DFT results

Pt2AgSn (P4/mmm) / r2SCAN meta-GGA / (ρλ)_max (worst transport axis): 16.5 ×10⁻¹⁶ Ω m²
RuYO4 (P21/c) / r2SCAN meta-GGA / enthalpy of formation: -2.30 eV per atom
SnZnK2O4 (I-4) / r2SCAN meta-GGA / splitting of the top two valence bands: 0.42 eV
Au10AgBa (Pmmm) / r2SCAN meta-GGA / density of states at the Fermi energy: 0.24 per eV per atom